Calculated properties

Mo2Al [P-3m1]; OFR2; mean density of states in a window of roughly ±0.4 eV centred on E_F 0.502 states/eV per atom
Pt2Si [I4/mmm], Mg substituting for Si, 1 in 8; mBEEF (remark: doubtful); mean density of states in a window of roughly ±0.4 eV centred on E_F 0.305 states/eV per atom
LaAg3Al2 [P6/mmm, No. 191], zinc on the aluminum site (ZnAl), 1-in-12 replacement; r2SCAN; mean density of states in a window of roughly ±0.4 eV centred on E_F 0.534 states/eV per atom
In2BiSe3S [C2/m]; r2SCAN; mean density of states in a window of roughly ±0.4 eV centred on E_F 0.251 states/eV per atom